Calculated properties

According to r2SCAN, a Zn atom (bonded to 4 O; 3.30 Å from the defect) at an O vacancy holding two H (charge 0; as two H on metals; the missing O was bonded to 1 In and 3 Zn; nearest metals Zn at 1.9 Å, In at 2.0 Å, Zn at 2.1 Å, Zn at 2.9 Å and Zn at 3.1 Å) in low-density amorphous InGaZnO4 (4.75 g/cm³) (remark: such values missed their lab check; a learned potential made the glass) has an electric quadrupole interaction constant C_Q(⁶⁷Zn) of -21.4 MHz and an EFG asymmetry parameter η of 0.78.